At the r2SCAN+rVV10 level, the reaction Si-O + H2 → Si-H + H-O of one molecule with one Si-O bond in Si₄O₅N₂ (amorphous) (one representative Si–O–Si bridge (angle 124°, bond to be broken 1.62 Å), attacked Si linked to 3 O and 1 N, leaving O to 2 Si, molecule alongside but not yet reacted) (remark: a learned potential made the glass) shows a Si–O distance (attacked atom to leaving atom) of 1.61 Å, a Si–H distance (attacked atom to the molecule's attacking atom) of 3.71 Å, a H–H separation between the attacking and transferring atoms of the molecule of 0.74 Å and a distance between the leaving O and the transferred H of 2.48 Å.
According to r2SCAN+rVV10, the reaction Si-O + H2S → Si-SH + H-O of one molecule with one Si-O bond in amorphous HfSiO4 (at one 1.62 Å bond picked as typical, with the attacked Si bonded to 4 O, and the leaving O to 2 Si at an angle of 138° to the bond, in the product) (remark: a learned potential made the glass; other bonds change too) has a Si–O distance (attacked atom to leaving atom) of 3.44 Å, a distance from the molecule-derived S to the attacked Si site of 2.13 Å, a d(S_molecule–H_transferred) of 2.02 Å and a distance between the leaving O and the transferred H of 1.00 Å.
At the r2SCAN+rVV10 level, the reaction Si-O + HBr → Si-Br + H-O of one molecule with one Si-O bond in borophosphosilicate glass with a 3:2:14 molar ratio of boron to phosphorus to silicon (model composition Si₂₈B₆P₄O₇₅) (transition state for attack on a representative 1.61 Å Si–O bond, attacked Si coordinated by 4 O, leaving O by 2 Si at 150° to that bond) (remark: the glass is a bond-switching model) shows a Si–O distance (attacked atom to leaving atom) of 1.85 Å, a distance from the molecule-derived Br to the attacked Si site of 2.57 Å, a d(Br_molecule–H_transferred) of 2.06 Å and a distance between the leaving O and the transferred H of 1.01 Å.
According to r2SCAN+rVV10, the reaction Si-O + H2 → Si-H + H-O of one molecule with one Si-O bond in amorphous La2Si2O7 (at one 1.61 Å bond picked as typical, with the attacked Si bonded to 4 O, and the leaving O to 1 Si and 2 La at angles of 100° and 143° to the bond, with the molecule beside it, before it reacts) (remark: a learned potential made the glass) has a Si–O distance (attacked atom to leaving atom) of 1.61 Å, a Si–H distance (attacked atom to the molecule's attacking atom) of 2.62 Å, a H–H separation between the attacking and transferring atoms of the molecule of 0.75 Å and a distance between the leaving O and the transferred H of 2.23 Å.